According to r2SCAN meta-GGA, monoclinic Au₆Zn₂Ga (C2/m) has a 5d-projected electron count per Au site in the occupied bands of 9.7, a DOS-weighted average of E − EF over occupied Au 5d states of -4.88 eV, a 3d-projected electron count per Zn site in the occupied bands of 10, a DOS-weighted average of E − EF over occupied Zn 3d states of -7.85 eV, a 4s-projected electron count per Ga site in the occupied bands of 1.5 and a DOS-weighted average of E − EF over occupied Ga 4s states of -7.00 eV.
According to r2SCAN meta-GGA, hexagonal ordered W₀.₅Mo₀.₅Ru₃ (P6̄m2) has a 5d-projected electron count per W site in the occupied bands of 4.8, a DOS-weighted average of E − EF over occupied W 5d states of -2.89 eV, a 4d-projected electron count per Mo site in the occupied bands of 5.1, a DOS-weighted average of E − EF over occupied Mo 4d states of -2.75 eV, a 4d-projected electron count per Ru site in the occupied bands of 7.2 and a DOS-weighted average of E − EF over occupied Ru 4d states of -2.85 eV.